crystal & space group & system & method & remark & result \\
\hline
rhombohedral mercury & R$\bar{3}$m & r2SCAN structure & r²SCAN & the lattice has imaginary phonons at 295 K in one or more functionals & ρ₀λ product along a (constant mean free path approximation) 14.2 ×10⁻¹⁶ Ω m²; product of bulk resistivity and electron mean free path for current along c, with constant mean free path 10.4 ×10⁻¹⁶ Ω m²; resistivity times electron mean free path (same λ for all states, from the directional mean of the conductivity) 12.6 ×10⁻¹⁶ Ω m² \\
excess Mn atom in non-crystalline SiO$_{2}$ & - & charge 0, mean over cells & r²SCAN+rVV10 on r²SCAN geometries & not checked against measurements; a learned potential made the glass & barrier to diffuse 10 Å from its lowest-energy site 1.91 eV \\
HBr on the Ge(100)-(2×1):Cl surface, one Cl on every dimer atom & - & coverage 0.78 per nm², intact & rev-vdW-DF2//r²SCAN+rVV10 & not checked against measurements & binding energy to the surface (negative if bound) -0.14 eV \\
polar orthorhombic (Pca21) Hf0.5Zr0.5O2 with Al on 6.25% of the cation sites and compensating vacancies on 1.56% of the O sites & - & clamped to the polar phase's (001) plane at 0% biaxial strain, in its own lowest orientation, one quasi-random Hf15Zr15Al2O63 cell & r²SCAN & not checked against measurements & energy relative to the polar orthorhombic Pca2_1 film 0.0 meV per formula unit \\
Si(110) with an overlayer of SiO$_{2}$ & - & O vacancy (charge 0; 3.4 Å into the amorphous SiO2 from the interface; nearest its centre are Si at 1.2 Å, Si at 1.2 Å and O at 2.3 Å) in a stack & PBEsol on HSE06 geometries & atoms' shifts narrowly missed their lab check; one small model of the interface & change in initial-state O 1s binding energy caused by the defect at one atom 3.5 Å from its centre -0.10 eV; defect-induced initial-state Si 2p binding-energy shift averaged over 2 atoms 3.6 Å from the defect center 0.06 eV; change in initial-state O 1s binding energy caused by the defect at one atom 3.7 Å from its centre -0.03 eV; change in initial-state Si 2p binding energy caused by the defect at one atom 3.8 Å from its centre 0.07 eV; change in initial-state O 1s binding energy caused by the defect at one atom 3.9 Å from its centre -0.02 eV; change in initial-state Si 2p binding energy caused by the defect at one atom 3.9 Å from its centre 0.08 eV \\
electron-impact fragmentation of InCl(PH$_{3}$) gas into the cation In(PH$_{3}$)⁺ and the atomic anion Cl⁻ & - & - & CCSD(T)//ωB97X-D3(BJ) & not checked against measurements & thermochemical onset at 0 K 6.12 eV \\
orthorhombic Sr$_{2}$Pd$_{3}$P$_{3}$ & Immm & r2SCAN structure, axes a < b < c & LAK + Boltzmann transport with a constant mean free path & the same calculation in r2SCAN missed its lab check; so anisotropic that a polycrystal's value can lie far from the mean & apparent carrier concentration from the magnitude of the mean Hall coefficient at 295 K 1.07 ×10²² cm⁻³; Hall mobility per nm of mean free path at 295 K 2.12 cm²/Vs \\
Hf(NMe2)4 adsorbed on bare anatase TiO2(101) & - & coverage 0.52 per nm², intact & RPA+rSE@PBEsol//r²SCAN+rVV10 & not checked against measurements; partly dissociated, with a bond stretched by over 18% & binding energy to the surface (negative if bound) -4.48 eV \\
SiClOH(ads) → OH(ads) + SiCl(ads) on Si-terminated t-WSi$_{2}$(112) & - & - & harmonic transition-state theory on r²SCAN+rVV10//rev-vdW-DF2 & the same calculation in rev-vdW-DF2 missed its lab check on barriers; a lower minimum than the products' lies just after the saddle & log10(k$_{rev}$/s⁻¹) at 300 °C, per site at unit coverages 6.6 \\
Ru & P63/mmc & close-packed steps (A and B in turn) on the (0001) surface, unreconstructed, one layer high, from the vicinal (01-19) surface with terraces 10.5 Å wide, mean of two alternating steps & GGA-PBEsol & the same calculation in r2SCAN+rVV10 missed its lab check & formation energy per step-edge period 617 meV; step formation energy β per unit length 229.8 meV/Å \\
Ta-doped Σ9 (114)[1$\bar{1}$0] symmetric tilt grain boundary in bcc Mo & - & one solute atom per 0.84 nm² & RPBE & only its sign in r2SCAN was checked against measurements & ΔW$_{sep}$ per solute atom (Rice-Wang), as-cleaved solute site, negative for embrittlement 0.50 eV \\
reaction CaBr$_{2}$(g) + e⁻ → CaBr⁺(g) + Br(g) + 2e⁻ & - & - & CCSD(T)//ωB97X-D3(BJ) & not checked against measurements & thermochemical onset at 0 K 10.41 eV \\
amorphous gallium zinc oxide with an atomic Ga:Zn ratio of 1:1 & - & Zn atom (neighbours O at 1.92, 1.98, 2.05 and 2.17 Å; nearest metal Ga at 2.82 Å; 2.34 Å from the defect) at an O vacancy holding one H (charge 0; as H on metal; the missing O was bonded to 1 Ga and 2 Zn; nearest metals Ga at 1.6 Å, Zn at 1.7 Å, Zn at 2.3 Å, Ga at 3.2 Å and Ga at 3.4 Å) & HSE06 on r²SCAN geometries & a learned potential made the glass; this form is never the stable one in HSE06 & s-projected atomic spin population (PAW sphere) -0.001 electrons; l = 1 projected spin population in the atom's PAW augmentation sphere 0.001 electrons; local d spin magnetization in the PAW sphere 0.003 electrons \\
β-Si$_{3}$N$_{4}$(0001) with 6.0 NH$_{2}$/nm² and 6.0 NH/nm² & - & band of the scissor of NH2 bonded to Si (3 modes per cell) at the reacting site before the step N-H* + HfCp(NMe2)3 → N-Hf(C5H5)(NMe2)2* + HNMe2, 1.5 nm² cell & GGA-PBEsol & such values missed their lab check in r2SCAN+rVV10 & harmonic freq. (intensity-weighted avg.) 1442 cm^-1 \\
monoclinic gallium oxide & - & Ga-site W, charge +2, spin 1/2, on the Ga site with 6 O at a mean 2.00 Å, about Cs symmetry, nucleus: Ga with 6 O at 1.90 to 2.12 Å, 3.14 Å from the atom with the most spin, mean of 2 alike & HSE06 & the isotropic part lacks core polarization & principal value of A(⁶⁹Ga) closest to zero 188 MHz; intermediate-magnitude principal value of the ⁶⁹Ga hyperfine tensor 188 MHz; largest-magnitude principal value of the ⁶⁹Ga hyperfine tensor 200 MHz \\
the gas-phase dissociation Y(MeCp) → Y + MeCp & - & - & B2GP-PLYP-D3(BJ)//ωB97X-D3(BJ) & not checked against measurements; a ground state's spin is unsure; an atom's spin-orbit lowering may be too small & bond dissociation energy at 0 K 4.15 eV \\
amorphous indium zinc oxide with an atomic In:Zn ratio of 1:1 & - & O atom (bonded to 4 In; 3.80 Å from the defect) at interstitial H (charge +1; as a hydroxyl; nearest metals Zn at 2.4 Å, In at 2.5 Å, Zn at 2.6 Å, In at 2.6 Å and In at 2.7 Å) & LAK on r²SCAN geometries & such values missed their lab check; a learned potential made the glass & ¹⁷O quadrupole coupling constant (C_Q) 1.40 MHz \\
electron-attachment-induced fragmentation of vapor-phase AsOI$_{2}$ into AsI$_{2}$⁻ and neutral O & - & - & r²SCAN-D4//ωB97X-D3(BJ) & not checked against measurements; a ground state's spin is unsure & thermochemical onset at 0 K 1.73 eV \\
SiO$_{2}$(101) (α-cristobalite, single SiOH: 4.9 nm⁻²) & - & N atom (in C8H21HfN2; bonded to 2 C and Hf; one of 2 alike) of the adsorbed product of the step O-Hf(NEt2)3* → O-HfH(NEt2)2* + EtN=CHMe (earlier: Hf(NEt2)4 binds at O-H and loses NEt2 as HNEt2), coverage 0.61 per nm² & r²SCAN ΔSCF on r²SCAN+rVV10 geometries & its lab check passed, but had no case like this; the product may have lower forms & N 1s binding energy (referenced to the vacuum level of the adsorbate-free surface, calibrated to one measured line) 402.65 eV \\
bare Mo(110) versus bare amorphous HfO2 & - & initial uptake of MoO2Cl2 after the inhibitor (dimethylamino)trimethylsilane (100 Pa; a full layer wherever it stays), precursor at 10 Pa & transition-state theory on rev-vdW-DF2//r²SCAN+rVV10 (no better than guessing on published processes) & this method missed its lab check on sticking probabilities; first steps on ideal surfaces, not a film's selectivity; one patch of a glass that a learned potential made; the limits are for a further step that takes 1 s or no time; this approach missed its lab check on selectivity; uptake on Mo(110) may be too high; uptake on bare HfO2 is rough & lower limit of log10 of the uptake rate on Mo(110) over that on bare HfO2 (250 °C) 0.0; lower limit of log10 of the uptake rate on Mo(110) over that on bare HfO2 (400 °C) 0.0; lower limit of log10 of the uptake rate on Mo(110) over that on bare HfO2 (550 °C) 0.0; upper limit of log10 of the uptake rate on Mo(110) over that on bare HfO2 (250 °C) 7.6; upper limit of log10 of the uptake rate on Mo(110) over that on bare HfO2 (400 °C) 9.7; upper limit of log10 of the uptake rate on Mo(110) over that on bare HfO2 (550 °C) 3.3 \\
CH$_{3}$F* on Ni/Si-terminated NiSi(111) & - & - & r²SCAN+rVV10//rev-vdW-DF2 & the same calculation in rev-vdW-DF2 missed its lab check on binding energies & adsorption Gibbs free energy ΔG$_{ads}$(T, p) at T = 200 °C and p = 10 Pa, harmonic approximation 0.69 eV; adsorption Gibbs free energy ΔG$_{ads}$(T, p) at T = 300 °C and p = 10 Pa, harmonic approximation 0.88 eV; adsorption Gibbs free energy ΔG$_{ads}$(T, p) at T = 400 °C and p = 10 Pa, harmonic approximation 1.07 eV \\
gas-phase reaction SnMe3(NiPr2) → SnMe3 + NiPr2 & - & - & ωB97M(2)//PBE0-D3(BJ) & not checked against measurements & reaction enthalpy for bond cleavage at 298 K 267.8 kJ mol⁻¹ \\
a-InGaZnO (In:Ga:Zn = 4:1:1) & - & O atom (bonded to 2 In and 1 Ga; to 2 In and 2 Ga without the defect; 2.51 Å from the defect) at an O vacancy holding one H (charge -1; as H on metal; the missing O was bonded to 2 In and 1 Ga; nearest metals In at 1.7 Å, In at 1.8 Å, In at 2.1 Å, In at 3.0 Å and In at 3.6 Å) & r²SCAN & not checked against measurements; a learned potential made the glass; it may ionize in a larger cell; metals trap two of the electrons, and in HSE06 such forms are almost never as stable as charge +1; without the cell's charged background, about 0.2 eV higher per unit of positive charge; with the core hole its sign may differ & initial-state ΔBE(O 1s) vs. the O mean in the defect-free film -0.42 eV; initial-state O 1s core-level binding energy shift relative to the same atom in the defect-free structure -0.35 eV \\
InGaZnO$_{4}$ in the amorphous phase & - & Ga atom (bonded to 4 O; 3.71 Å from the defect) at an O vacancy holding one H (charge +1; as H on metal; the missing O was bonded to 1 In, 1 Ga and 1 Zn; nearest metals Zn at 1.9 Å, Ga at 2.0 Å, In at 2.2 Å, Ga at 2.6 Å and Ga at 2.9 Å) & HSE06 on r²SCAN geometries & such values missed their lab check; a learned potential made the glass & ⁷¹Ga quadrupole coupling C_Q (eQV_zz/h) 12.5 MHz \\